DFT results

## CoPtNi2Al2 (P4mm)
PET-OMat-S (machine-learned potential) results
formation energy: -0.44 eV per atom

## Ga2SiSe (I-42d)
vdW-DF3-opt1 results
remark: doubtful: it includes the strain energy of another functional's geometry
formation energy: -0.24 eV per atom

## fluorite-type PtSn2
r2SCAN+SOC results
formation energy: -0.42 eV per atom

## MgSc2Hf (R-3m)
r2SCAN results
formation energy: 0.01 eV per atom